First-principles data

| compound | space group | case | theory | electron affinity [eV] |
|---|---|---|---|---|
| Fe2BP3O12(10-12) surface | P63/m, no. 176 | top layer O, then half a layer of O, half a layer of O, half a layer of O, P, P, Fe and 2 O, from the bulk band edges | r2SCAN+U | 6.82 |